First-principles data

* monoclinic Mg₅Pd₆Sn intermetallic in P2/m, (001) face, slab thickness = 19.9 Å: HSE03 density of states within about 0.2 eV of the Fermi energy 0.351 states/eV per atom
* CuSn2, (001) film, about 12 Å thick, with Sb for the outermost Sn: PBEsol (remark: doubtful) density of states within about 0.2 eV of the Fermi energy 0.293 states/eV per atom
* orthorhombic CoPt₆Ni₅ intermetallic in Cmmm, (010) face, slab thickness = 5.7 Å: PBEsol density of states within about 0.2 eV of the Fermi energy 1.608 states/eV per atom, spin polarization near the Fermi level -38.57 %, maximum site-projected spin moment 2.041 μB
* hexagonal Au₂In₃ intermetallic in P6₃/mmc, (0001) face, slab thickness = 19.9 Å: HSE06 (remark: doubtful) density of states within about 0.2 eV of the Fermi energy 0.362 states/eV per atom
* TiAg intermetallic, thin (101)-oriented layer, roughly 14 angstroms thick: HSEsol density of states within about 0.2 eV of the Fermi energy 0.421 states/eV per atom
* tetragonal lanthanum tantalum germanide LaTaGe in P4/nmm: optB88-vdW density of states within about 0.2 eV of the Fermi energy 0.749 states/eV per atom
* trigonal chromium palladium telluride Cr₂PdTe₆ in P3̄1m, two-dimensional structure, layer count 1: vdW-DF-C09 density of states within about 0.2 eV of the Fermi energy 0.401 states/eV per atom, spin polarization near the Fermi level 51.29 %, maximum site-projected spin moment 2.775 μB
* monoclinic Ba₂Sr₃Ca₄ intermetallic in C2/m: PBEsol density of states within about 0.2 eV of the Fermi energy 1.342 states/eV per atom